First-principles data

Compound	System	Method	Remark	Result
uncovered (110) face of molybdenum	F atom (bonded to 3 Mo of the surface; one of 3 alike) of reacted ClF3 (split into Cl (on Mo) and 3 × F (on Mo)), coverage 0.89 per nm²	r2SCAN+rVV10	other products may be lower	shortest bond length F-Mo (to the surface) 2.12 Å; longest bond length F-Mo (to the surface) 2.31 Å; height above the adsorbate-free surface's top heavy atom 1.5 Å
individual Co adatom on top of the second pseudomorphic Co layer on Cu(111)	-	transition-state theory on PBEsol	not checked against measurements; the added element's arrangement is assumed; only a scale, as the barrier is under 3 kT	rate per path of hopping in the easiest direction (400 °C) 1.8e+11 s⁻¹